Computed values

According to rev-vdW-DF2//r2SCAN+rVV10, the etch step (*Ge)2(*GeH)SiH + H(g) → (*Ge)2SiH2 + *GeH• (H• breaking the Si-Ge dimer bond, from the Si side) on Si0.5Ge0.5(100) 2×1 with a single H bonded to each dimer atom (Si site with initial d(Si–H) = 1.49 Å and d(Si–Ge) = 2.38, 2.39, 2.44 Å, 1.22 nm² supercell) (remark: not checked against measurements; one random arrangement of the alloy) has a reaction energy (from the separated reactants to the product) of -1.53 eV.

According to rev-vdW-DF2, the reaction SiH3I(a) → SiH3(a) + I(a) on δ-Ni2Si(100), Ni termination, b < a < c axis convention (remark: not checked against measurements) has a reaction energy (each species adsorbed separately) of -0.89 eV.

According to optB88-vdW//rev-vdW-DF2, the CCH2CH2C* + O* → CCH2CHC* + OH* step on the (211) surface of Ir (remark: not checked against measurements) has a reaction energy (each species adsorbed separately) of 0.27 eV.

At the rev-vdW-DF2 level, the elementary step SiCl3OCH(CH2N(CH3)2)(CH3)* → SiCl3* + dmap* over Si-terminated NiSi2(111) (dmap: 1-dimethylamino-2-propoxide) (remark: not checked against measurements) shows a reaction energy (each species adsorbed separately) of -0.71 eV.

According to r2SCAN+rVV10//rev-vdW-DF2, the surface reaction HCN_ads → CN_ads + H_ads on single-crystal Ru(10-15) (remark: not checked against measurements) has a reaction energy (each species adsorbed separately) of -0.48 eV.

According to rev-vdW-DF2, the conversion of adsorbed Ti(NH)I4 to adsorbed Ti(HI)NI3 on the N/Ti-terminated TiN(100) surface (remark: this method puts whole depositions too far uphill) has a reaction energy (each species adsorbed separately) of 1.25 eV.

According to ωB97M-V//r2SCAN+rVV10, the reaction O-H* + GeCl4 → O-GeCl3* + HCl on a-Si2N2O with NH2, OH and NH surface densities of 1.7, 3.4 and 3.4 nm⁻² (1.18 nm² periodic slab model) (remark: not checked against measurements; its edge-sharing tetrahedra may be unusually reactive; one patch of a glass that a learned potential made; the slab has a lower form) has a reaction energy (from the separated reactants to the separated products) of -0.18 eV.

According to optB88-vdW//rev-vdW-DF2, the reaction BCl* + H* → HCl* + B* on Ni(111) (remark: not checked against measurements) has a reaction energy (each species adsorbed separately) of 2.13 eV.